Simulation summary

| crystal | symmetry | case | measured | method | result |
|---|---|---|---|---|---|
| FeVO$_3$ | #148 | - | - | r2SCAN+U | density 5.07 g/cm³ |
| PbCu$_2$O$_2$ | #15 | - | - | r2SCAN | density 8.09 g/cm³; energy above competing phases 11 meV/atom; cohesive energy 4.05 eV/atom |
| NaCoF3 | Cmcm | - | - | r2SCAN | density 4.08 g/cm³; energy above competing phases 13 meV/atom; cohesive energy 4.23 eV/atom |
| Cu7O8 | Cmmm | - | - | r2SCAN | density 5.63 g/cm³; cohesive energy 4.01 eV/atom; states at Fermi level 0.251 per eV per atom |
| Nb$_3$Mo$_3$Os$_2$ | #155 | - | - | r2SCAN | density 12.15 g/cm³; energy above competing phases 60 meV/atom; cohesive energy 6.74 eV/atom; states at Fermi level 0.74 per eV per atom |
| Pt$_5$SbTe$_3$Se | #160 | - | - | r2SCAN | density 11.48 g/cm³; energy above competing phases 37 meV/atom; cohesive energy 4.37 eV/atom; states at Fermi level 0.39 per eV per atom |
| Mg$_3$Ni$_4$O$_8$ | #166 | - | - | r2SCAN+U | density 5.03 g/cm³; energy above competing phases 2 meV/atom |
| K4ScCr2F12 | Imma | - | - | r2SCAN+U | density 3.09 g/cm³; energy above competing phases 36 meV/atom |
| Cs$_3$CoS$_3$ | #63 | - | - | r2SCAN | density 3.42 g/cm³; energy above competing phases 37 meV/atom; cohesive energy 3.27 eV/atom |
| IrBe$_2$ | #129 | - | - | r2SCAN | density 11.67 g/cm³; energy above competing phases 188 meV/atom; cohesive energy 5.33 eV/atom; states at Fermi level 0.37 per eV per atom |
| UCuSb$_2$ | #11 | - | - | r2SCAN | density 9.67 g/cm³; energy above competing phases 0 meV/atom; cohesive energy 4.08 eV/atom; states at Fermi level 0.41 per eV per atom |
| Rb2Mn4S5 | C2/m | - | - | PBE | density 3.22 g/cm³; energy above competing phases 20 meV/atom; cohesive energy 3.83 eV/atom |
| Mn$_2$ThO$_6$ | #162 | - | - | r2SCAN+U | density 6.83 g/cm³; energy above competing phases -23 meV/atom |
| Sr$_2$RuH$_6$ | #225 | - | density 4.25 g/cm³ (fluorite-type metal lattice) | PBE | density 4.23 g/cm³; energy above competing phases -226 meV/atom; cohesive energy 3.21 eV/atom |
| Na$_2$LaFeO$_6$ | #11 | - | - | r2SCAN+U | density 4.35 g/cm³; energy above competing phases 181 meV/atom |
| Rb$_2$Mn$_5$O$_9$ | #164 | - | - | r2SCAN+U | density 4.47 g/cm³; energy above competing phases 68 meV/atom |
| K$_2$Cu$_2$HfS$_4$ | #21 | - | - | r2SCAN+rVV10 | density 4.21 g/cm³; energy above competing phases 49 meV/atom; cohesive energy 4.46 eV/atom |
| MoOs3Si2 | P4/mmm | - | - | r2SCAN | density 14.98 g/cm³; cohesive energy 6.81 eV/atom; states at Fermi level 0.446 per eV per atom |
| Ti$_2$FeIr | #225 | - | - | r2SCAN | density 10.03 g/cm³; energy above competing phases -55 meV/atom; cohesive energy 5.96 eV/atom; states at Fermi level 0.48 per eV per atom |
| Ca$_3$IrPd$_2$In$_3$ | #189 | spin polarization neglected | - | r2SCAN | density 7.21 g/cm³; cohesive energy 3.89 eV/atom; states at Fermi level 0.40 per eV per atom |
| CsTaSe$_3$ | #194 | - | - | r2SCAN | density 5.89 g/cm³; energy above competing phases 19 meV/atom; cohesive energy 4.41 eV/atom; states at Fermi level 0.31 per eV per atom |
| Na2ThS3 | P-3m1 | - | - | r2SCAN+rVV10 | density 5.07 g/cm³; cohesive energy 4.72 eV/atom |
| Gd$_2$U$_{14}$O$_{31}$ | #42 | - | - | r2SCAN+U | density 10.45 g/cm³ |
| HfCo$_8$ | #139 | - | - | r2SCAN | density 10.19 g/cm³; cohesive energy 4.92 eV/atom; states at Fermi level 0.727 per eV per atom |
| TiSn$_2$O$_6$ | #136 | - | - | PBE | density 5.89 g/cm³; energy above competing phases 41 meV/atom; cohesive energy 5.43 eV/atom |
| germanium disulphide | #137 | - | GeS2 (orthorhombic, Fdd2): density 2.94 g/cm³ (287 K); GeS2 (phase not stated): cohesive energy 3.63 eV per atom (heats of formation) | PBE | density 2.83 g/cm³; energy above competing phases 55 meV/atom; cohesive energy 3.57 eV/atom |
| LiFe$_6$Zn$_2$Ge$_4$ | #191 | - | - | r2SCAN | density 7.02 g/cm³; cohesive energy 3.72 eV/atom; states at Fermi level 0.403 per eV per atom |
| UNiAs | #194 | - | - | r2SCAN | density 11.00 g/cm³; energy above competing phases 2 meV/atom; cohesive energy 5.13 eV/atom; states at Fermi level 0.53 per eV per atom |
| DyPtSi | #62 | - | - | r2SCAN | density 11.54 g/cm³; energy above competing phases 10 meV/atom; states at Fermi level 0.39 per eV per atom |
| alpha-quartz GeO2 | P3121 | no spin | GeO2 (hexagonal, P3121): density 4.23 g/cm³ (298 K), cohesive energy 4.9094 eV per atom (0 K) | r2SCAN | density 4.25 g/cm³; cohesive energy 4.89 eV/atom |
| SrMnGe$_3$ | #194 | - | - | PBE | density 6.10 g/cm³; energy above competing phases 54 meV/atom; cohesive energy 3.63 eV/atom; states at Fermi level 0.35 per eV per atom |
| BaCu$_3$O$_4$ | #65 | - | - | r2SCAN+rVV10 | density 5.55 g/cm³; energy above competing phases 25 meV/atom; cohesive energy 4.58 eV/atom |